compound, symmetry, case, theory, remark, result
the gas-phase dissociative electron attachment e⁻ + ZrCl4(OH2) → ZrCl4⁻ + H2O, -, -, PBE0-D3(BJ)//ωB97X-D3(BJ), not checked against measurements, 0 K thermochemical limit for the reaction -1.00 eV
reaction TaNF* → TaN* + F* on N-terminated ε-TaN(10-11), -, -, harmonic transition-state theory on optB88-vdW//rev-vdW-DF2, the same calculation in rev-vdW-DF2 missed its lab check on barriers, log10 of the rate constant of the forward reaction in s⁻¹ at 200 °C 3.3; log10 of the rate constant of the forward reaction in s⁻¹ at 300 °C 4.9; log10 of the rate constant of the forward reaction in s⁻¹ at 400 °C 6.1; log10 of the reverse reaction rate per site in s⁻¹ at unit coverages and 300 °C 6.9
BN, #216, Li_i center, DD-RSH-CAM + a hydrogenic model with r2SCAN's band mass, a lower state may be missing; this method missed its lab check, (0/+) level relative to the valence band maximum 6.43 eV; (0/+) level's depth below the conduction band minimum 0.11 eV
an isolated pair of neutral Li and Mg atoms, -, lowest electronic state found, scalar-relativistic r2SCAN, -, energy spacing of the two most stable electronic configurations identified at an interatomic distance of 0.07 Å 0.45 eV; energy spacing of the two most stable electronic configurations identified at an interatomic distance of 0.1 Å 0.20 eV; energy spacing of the two most stable electronic configurations identified at an interatomic distance of 0.125 Å 0.31 eV; energy spacing of the two most stable electronic configurations identified at an interatomic distance of 0.15 Å 0.48 eV; energy spacing of the two most stable electronic configurations identified at an interatomic distance of 0.2 Å 0.77 eV; energy spacing of the two most stable electronic configurations identified at an interatomic distance of 0.25 Å 0.93 eV
TaSn2, #70, "r2SCAN structure, axes a < b < c", PBEsol + Boltzmann transport with a constant mean free path, not checked against measurements, three-axis average of the transverse orbital MR at a field-mean free path product of 100 T nm 4.7 %; three-axis average of the transverse orbital MR at a field-mean free path product of 1000 T nm 95 %; ordinary (orbital) longitudinal magnetoresistance averaged over three axes at a field–mean-free-path product of 100 T nm 2.1 %; ordinary (orbital) longitudinal magnetoresistance averaged over three axes at a field–mean-free-path product of 1000 T nm 29 %
"the aqueous cleavage of the Si-O bond of Si-OH at a corner of the cube Si8O12, whose other corners bear H (a cluster model of SiO2) by HF", -, "3 further explicit waters, etchant at 1 mol/L, associative path", r2SCAN-D4/SMD//B3LYP-D4, this method missed its lab check, Gibbs free energy of the reactant complex relative to the separated reactants at 25 °C 17.7 kJ mol⁻¹; Gibbs free energy of the intermediate (adduct) relative to the separated reactants at 25 °C 8.8 kJ mol⁻¹; G(TS2) − G(separated reactants) for the Si–O bond-breaking step at 25 °C 48.1 kJ mol⁻¹; G(product complex) − G(separated reactants) at 25 °C 17.9 kJ mol⁻¹
unimolecular decomposition of H2NCH2CH2NH2(g) to NH2CHCH2NH2(g) and H(g), -, parent molecule: ethylenediamine, r2SCAN-D4//ωB97X-D3(BJ), not checked against measurements, "bond strength (BDE, 0 K) 3.59 eV"
bare W(110) versus amorphous Si3N4 with 4.3 NH2 and 4.3 NH per nm², -, "initial uptake of Hf(NO3)4 after the inhibitor acetic acid (100 Pa; a layer with a one-molecule gap in each cell wherever it stays), precursor at 10 Pa", transition-state theory on r2SCAN+rVV10 (no better than guessing on published processes), "this method missed its lab check on sticking probabilities; first steps on ideal surfaces, not a film's selectivity; one patch of a glass that a learned potential made; the slab has a lower form; this approach missed its lab check on selectivity; uptake on W(110) is rough", log10 of the uptake rate ratio of W(110) to Si3N4 at 250 °C 6.0; log10 of the uptake rate ratio of W(110) to Si3N4 at 350 °C 6.2
ScAl7N8, Cm, "Co on Al's site, an ordered alloy, on the 2a site with 4 N neighbours at a mean 1.91 Å", DD-RSH-CAM, less sure for a partly filled d or f shell; the carriers may be the host's own; a charge may not be stable; this method missed its lab check, (+/4+) level relative to the valence band maximum 0.31 eV; (+/4+) level's depth below the conduction band minimum 5.70 eV
low-density amorphous InGaZnO4 (5.53 g/cm³), -, "O atom (neighbours Zn at 1.97 Å (which has 4 O), In at 2.02 Å (5 O), In at 2.11 Å (5 O); H at 1.98 Å; 1.98 Å from the defect) with the most spin in its sphere at interstitial H (charge 0; as H on metal; nearest metals In at 2.1 Å, In at 2.7 Å, In at 2.8 Å, Zn at 3.0 Å and In at 3.4 Å)", LAK on r2SCAN geometries, a learned potential made the glass; this form is never the stable one in HSE06, ¹⁷O isotropic hyperfine coupling constant -80.0 MHz; ¹⁷O hyperfine principal value (smallest in magnitude) -29.0 MHz; principal ¹⁷O hyperfine coupling constant of intermediate magnitude -29.0 MHz; largest-magnitude principal component of the oxygen-17 hyperfine interaction -183 MHz
H_i near the pseudomorphic Si0.5Ge0.5/Si(001) interface, -, "1.4 Å into the Si from interface 1, bonded to 2 Si at charge +1, bonded to 1 Si at charge -1", HSE, one site in one model; a metastable level; this method missed its lab check, "vertical charge transition level above the Si0.5Ge0.5 VBM (charge 0 → +1) 0.41 eV; relaxation energy after the vertical transition from charge 0 to +1 0.05 eV; 1D configuration coordinate offset ΔQ, charge states +1/0 0.9 amu^½ Å"
In2O3 in the amorphous state, -, "O atom (bonded to 3 In; 2.67 Å from the defect) at an O vacancy (charge +2; the missing O was bonded to 4 In; nearest metals In at 2.3 Å, In at 2.5 Å, In at 2.5 Å, In at 2.6 Å and In at 3.1 Å)", HSE06 on r2SCAN geometries, such values missed their lab check; a learned potential made the glass, C_Q (e²qQ/h) of ¹⁷O 4.41 MHz